First-principles data

We ran r²SCAN on solute Co atoms in W₂C (ditungsten carbide) [No. 162] (rich limits set by the pure elements or spontaneous vacancies, ignoring other compounds) (remark: this method missed its lab check; this route is in doubt) and found that its equilibrium activation energy of diffusion by W vacancies, from its most stable site (W-rich) is 3.89 eV and its equilibrium activation energy of diffusion by W vacancies, from its most stable site (C-rich) is 3.85 eV. When gaseous BCl3(NH3) (name: amminetrichloroboron) is calculated with ωB97M-V without VV10//ωB97X-D3(BJ) (remark: not checked against measurements), the mean static electronic polarizability is 10.2 Å³. When B-doped Σ9 (114)[11̄0] symmetric tilt grain boundary in bcc W (one solute atom per 0.85 nm²) is calculated with r²SCAN (remark: not checked against measurements), the free-surface segregation energy from an interstitial site in bulk W (negative if bound) (solute at its most stable site on either fracture surface) is -3.85 eV. We ran r²SCAN+rVV10//rev-vdW-DF2 on a (101̄2)-oriented surface of NbSi₂ (niobium disilicide) [No. 181] (outer planes as cut: NbSi/Nb/NbSi/Si at depths of 0.0/0.5/0.9/1.3 Å) (remark: not checked against measurements) and found that its work function is 3.9 eV. Experimentally, NbSi2 (P6222) has a work function of 4.19 eV (298 K). We ran transition-state theory on HSE06-D3(BJ)//r²SCAN+rVV10 on the reaction O-H* + Ru(acac)2(CO)2 → O-Ru(acac)(CO)2* + Hacac (Ru(acac)2(CO)2 = bis(acetylacetonato)dicarbonylruthenium) on amorphous Ta₂O₅ with 4.7×10¹⁴ OH/cm² (1.27 nm² cell, gas at 10 Pa) (remark: r2SCAN+rVV10 missed its lab check on sticking probabilities; crowded by its periodic images; one patch of a glass that a learned potential made; the saddle may be that of another motion; the slab has a lower form) and found that its Arrhenius activation energy of the reaction from the adsorbed state (250 °C) is 1.27 eV, its log10 of the rate constant of the reaction from the adsorbed state in s⁻¹ (250 °C) is 1.2, its log10 of the reverse rate constant in s⁻¹ (250 °C) is 12.4 and its log10 of the reaction probability per collision (250 °C) is -2.6. When Ni in place of one Si atom 0.6 Å below the Ni-terminated δ-Ni2Si(100) surface (axes b < a < c) is calculated with RPBE on rescaled rev-vdW-DF2 geometries (remark: the same calculation in rev-vdW-DF2 missed its lab check on pure metals), the segregation energy (from the like site 3.5 Å deep, negative if this site is favored) is 0.26 eV. We ran transition-state theory on optB88-vdW//r²SCAN+rVV10 on the reaction O-H* + Hf(OtBu)4 → O-Hf(OtBu)3* + tBuOH (Hf(OtBu)4 = tetrakis(tert-butoxo)hafnium) at a full inhibitor layer of (dimethylamino)trimethylsilane (bound by SiMe3(NMe2) + H* → SiC3H9* + C2H7N; 2.5 per nm²), less one molecule per cell, on amorphous HfO2 with 6.7 OH per nm² (1.19 nm² cell, gas at 10 Pa) (remark: not checked against measurements; crowded by its periodic images; one patch of a glass that a learned potential made; with estimated vibrations) and found that its Arrhenius activation energy of the reaction from the adsorbed state (250 °C) is 1.47 eV and its log10 of the rate constant of the reaction from the adsorbed state in s⁻¹ (250 °C) is -4.1. We ran ωB97M-V//ωB97X-D3(BJ) on an intermediate of the gas-phase ligand exchange Ir(CH2CHCHCH2)Cp + AlH3 → IrH(CH2CHCHCH2) + AlH2Cp (singlet, with both the old and the new bonds) (remark: not checked against measurements) and found that its enthalpy at 298 K relative to the separated reactants is -89.4 kJ/mol. When the gas-phase addition MoO2I2 + H2 → MoH(O)(OH)I2 is calculated with ωB97X-D3(BJ), the Hirshfeld charge on the Mo in the first reactant is 0.75 e, the H-H distance (reacting bond in the second reactant) is 0.76 Å and the H-H Mayer bond order (reacting bond in the second reactant) is 1.00. When a surface Ru atom (bonded to 9 Ru, and to O of the adsorbate; 1.2 Å below the adsorbate-free surface's top heavy atom) beside the adsorbed product of the step H2O → OH* + H* (H2O dissociates at a bond to H) on 0.25 ML O(hcp)/Ru(0001)-(2×2) (coverage 0.99 per nm²) is calculated with r²SCAN on r²SCAN+rVV10 geometries (remark: the product may have lower forms), the Bader charge of Ru (ground state) is 0.19 e and the Bader charge of Ru (with the core hole, counting its charge) is -0.11 e. When MeCHO adsorbed on β-Si3N4(0001) with 6.0 NH2 and 6.0 NH per nm² (coverage 0.67 per nm², reacted: C2H6NO (with NH2 from the surface, on Si)) is calculated with r²SCAN+rVV10 (remark: not checked against measurements; other products may be lower), the reactive adsorption energy from the gas (negative if exothermic) is -1.20 eV. We ran RPBE on rescaled r²SCAN geometries on an unsupported 3.05-nm-thick nanosheet with (110) faces, made of Nb (niobium) [No. 229] (13 atomic layers) and found that its density of states at the Fermi level is 1.51 states/(eV atom). We ran HSE06 on r²SCAN geometries on InGaZnO₄ (R3m) containing 3.1×10²¹ cm⁻³ of Hf_Zn defects (25% of Zn sites) (crystal with Ga and Zn in separate layers, periodic array of neutral dopants, at the undoped r2SCAN lattice, no spin-orbit coupling) (remark: not checked against measurements; the valence band edge is ill-defined) and found that its shift on doping of the lowest level into which the valence band edge splits is -2.342 eV, its spectral weight of the lowest level into which the valence band edge splits is 8 %, its shift on doping of the second-lowest level into which the valence band edge splits is -1.083 eV, its spectral weight of the second-lowest level into which the valence band edge splits is 29 %, its shift on doping of the third-lowest level into which the valence band edge splits is -0.382 eV and its spectral weight of the third-lowest level into which the valence band edge splits is 21 %. We ran scalar-relativistic r²SCAN on a pair of neutral Au and Bi atoms in vacuum (lowest electronic state found, the interaction energy over the bare nuclei's repulsion) (remark: not checked against measurements; lacks spin-orbit coupling, which matters here) and found that its screening function (1.2 Å apart) is 0.00219, its screening function (1.3 Å apart) is 0.00154, its screening function (1.4 Å apart) is 0.00107, its screening function (1.5 Å apart) is 0.000730, its screening function (1.6 Å apart) is 0.000487 and its screening function (1.8 Å apart) is 0.000192. We ran HSE06 on r²SCAN+rVV10 geometries on O-deficient, Ga-doped monoclinic Hf₀.₅Zr₀.₅O₂ (P21/c), 12.5% of cation sites holding Ga and 3.12% of O sites empty for charge neutrality (clamped to the polar phase's (111) plane at 0% biaxial strain, in its own lowest orientation, one quasi-random Hf14Zr14Ga4O62 cell) (remark: not checked against measurements; the monoclinic phase is strongly distorted) and found that its calculated band gap (counting any defect levels) is 5.3 eV. We ran transition-state theory on r²SCAN+rVV10 on bis(ethylcyclopentadienyl)ruthenium adsorbed on a full inhibitor layer of ethanol (bound by EtOH → C2H5O* + ½ H2; 4.7 per nm²), less one molecule per cell, on Cu(111) (clean surface) (1.48 nm² cell) (remark: not checked against measurements; with estimated vibrations) and found that its Arrhenius activation energy of molecular desorption (250 °C) is 0.66 eV, its log10 of the prefactor of molecular desorption in s⁻¹ (250 °C) is 18.2, its log10 of the rate constant of molecular desorption in s⁻¹ (150 °C) is 10.4, its log10 of the rate constant of molecular desorption in s⁻¹ (250 °C) is 11.9 and its log10 of the rate constant of molecular desorption in s⁻¹ (350 °C) is 12.9. We ran r²SCAN+rVV10 on wurtzite GaN with O on 12.5% of the anion sites and compensating vacancies on 4.17% of the cation sites (stress-free, Ga46N42O6 cell) and found that its volume per cation site is 22.55 Å³, its c/a ratio is 1.627 and its mean internal parameter u is 0.3774. When vacancy-trapped sulfur in Mo (molybdenum) [No. 229] is calculated with PBEsol on rescaled r²SCAN geometries (remark: not checked against measurements), the log10 of the vacancies per host atom needed to trap half of the S (100 °C) is -80.6, the log10 of the vacancies per host atom needed to trap half of the S (400 °C) is -45.4 and the log10 of the vacancies per host atom needed to trap half of the S (800 °C) is -29.1. When the etch step (*O)3Si(OH) + H2O(g) + H2O(g) → (*O)2Si(OH)2 + *OH + H2O(g) (H2O breaking the Si-O back bond, with a second H2O as the proton's relay) on α-cristobalite SiO₂(101) with a single-silanol density of 4.9 × 10^14 cm⁻² (1.63 nm² cell) is calculated with transition-state theory on HSE06-D3(BJ)//r²SCAN+rVV10 (remark: r2SCAN+rVV10 missed its lab check on barriers; a higher saddle may lie on the way; the products lie above the transition state), the log10 of the rate constant of crossing the barrier in s⁻¹ (from the adsorbed state, 25 °C) is -16.6, the log10 of the rate constant of crossing the barrier in s⁻¹ (from the adsorbed state, 250 °C) is -4.3 and the log10 of the rate constant of crossing the barrier in s⁻¹ (from the adsorbed state, 600 °C) is 2.3. When MgO:Be (rock salt, 6 Be_Mg in 16 f.u.) (lowest arrangement found, stress-free, space group P1) is calculated with r²SCAN+rVV10 (remark: not checked against measurements; the rock-salt cell is probably only metastable; the rock-salt cell is far from its ideal form), the share of O in the valence band edge is 0.96, the share of O in the conduction band edge is 0.57, the share of Mg in the conduction band edge is 0.32 and the share of Be in the conduction band edge is 0.11. We ran ωB97M-V/SMD//B3LYP-D4 on H₃O⁺-mediated Sn–O bond hydrolysis in Sn(OH)₂F–OSn(OH)₃ (SnO₂ cluster model) in aqueous solution (3 further explicit waters, etchant at 1 mol/L, hydrolysis) (remark: this method missed its lab check; the metal has fewer neighbors than in many solids, so may react far more easily than its film; the metal may hold too few waters; ωB97M-V's barriers on metals are below measured ones; forms with a further bridge, which can be much lower, were left out) and found that its Gibbs energy barrier at 25 °C (largest rise from the reactants or any minimum reached first) is 45.5 kJ/mol and its log10 of the Eyring rate per bond in s⁻¹ (25 °C, 1 mol/L of etchant) is 4.8. When interstitial Cu in zinc-blende SiGe [F-43m] (an ordered alloy, charge 0, spin 1/2, about Td symmetry, nucleus: Ge with 4 Si at 2.40 to 2.41 Å, 4.86 Å from the atom with the most spin, mean of 4 alike) is calculated with PBEsol on HSE06 geometries (remark: probably depends on the cell's size; the isotropic part lacks core polarization), the isotropic ⁷³Ge hyperfine coupling a is -29.4 MHz and the axial ⁷³Ge hyperfine coupling b (A∥ = a + 2b) is -0.77 MHz. We ran ωB97M-V//ωB97X-D3(BJ) on the gas-phase DEA channel Zn(GeH₃)Cl + e⁻ → ZnCl⁻ + GeH₃ (remark: not checked against measurements) and found that its thermochemical threshold energy at 0 K is 0.81 eV. When the gas-phase dissociative electron attachment e⁻ + ReMe → Re + CH3⁻ is calculated with PBE0-D3(BJ)//ωB97X-D3(BJ) (remark: not checked against measurements), the thermochemical threshold energy at 0 K is 2.27 eV. We ran r²SCAN-D4/SMD//B3LYP-D4 on the aqueous reaction with reactants CH₃C(O)OOH and GeH(OH)₃ and products CH₃COOH and Ge(OH)₄ (undissociated molecules at 1 mol/L in pure water, no explicit solvent) (remark: checked against only a few measurements) and found that its Gibbs energy of reaction at 25 °C is -365.6 kJ/mol. When a C atom (bonded to 3 H and N; one of 6 alike) of intact adsorbed ZrCp(NMe2)3 on bare Ir(111) slab (coverage 0.98 per nm²) is calculated with r²SCAN on r²SCAN+rVV10 geometries (remark: at best metastable, as a reacted form is lower), the Bader charge of C (ground state) is 0.29 e, the Bader charge of C (with the core hole, counting its charge) is -0.80 e and the adsorbate's gain of Bader electrons with the core hole (which overstates the charge transfer) is 0.58. We ran r²SCAN+rVV10 on single bismuth atom on free-standing graphene with a divacancy whose 4 rim atoms alternate N, O, N, ... (where it lands) (remark: the spin state depends on the k-mesh) and found that its Hirshfeld moment of Bi is 1.68 μB and its net spin moment is 2 μB. When HfCl/HfSi(210) (Si termination, lattice parameters b < c < a) is calculated with rev-vdW-DF2, the net Bader charge on the adsorbate is 0.25 e, the work function change on adsorption (one adsorbate per 1.07 nm²) is -0.33 eV and the highest harmonic wavenumber of the adsorbate is 285 cm-1. When the gas-phase reaction B(OtBu)3 → B(OtBu)2 + OtBu is calculated with CCSD(T)//PBE0-D3(BJ) (remark: not checked against measurements), the bond dissociation enthalpy at 298 K is 561.3 kJ/mol. When monoclinic (P21/c) ZrO2 with Mg on 3.12% of the cation sites and compensating vacancies on 1.56% of the O sites (clamped to the polar phase's (001) plane at -3% biaxial strain, in its own lowest orientation, one quasi-random Zr31MgO63 cell) is calculated with PBEsol (remark: not checked against measurements), the calculated band gap (counting any defect levels) is 3.6 eV. When a Si atom (bonded to 4 O at 1.58 to 1.63 Å; 3.4 Å from the defect's centre; 1.5 Å into the amorphous SiO2 from the interface) at Ti on Hf's site (charge 0; 0.4 Å into the amorphous HfO2 from the interface) in a stack of amorphous SiO₂ capped with amorphous HfO₂ is calculated with HSE06 ΔSCF (remark: atoms' shifts narrowly missed their lab check; one small model of the interface; the frozen core made Si's shifts 12% too large in test molecules), the core-level Si 2p binding-energy shift (relative to the mean line inside the amorphous SiO2 without the defect) is -0.41 eV. We ran HISS on an O vacancy near the interface of SiO₂ on a Si₀.₅Ge₀.₅(001) layer strained to the Si lattice (0.7 Å into the amorphous SiO2 from interface 2, at a site bonded to 2 Si) (remark: one site in one model; one charge is only metastable; includes a wider rearrangement of the stack; the carrier is trapped on other atoms nearby; not converged with the cell's size; the same calculation in HSE06 missed its lab check) and found that its transition level above valence band of Si0.5Ge0.5 (0/-2) is 1.95 eV and its transition level above valence band of Si0.5Ge0.5 (-1/-2) is 1.29 eV.